First-principles data

crystal  symmetry  system  theory  density of electronic states g(E) within roughly 0.4 eV on either side of the Fermi level [states/eV per atom]
HfSeTe  P-6m2  tantalum replacing hafnium (next to 6 Te), 25% Ta  rev-vdW-DF2  0.533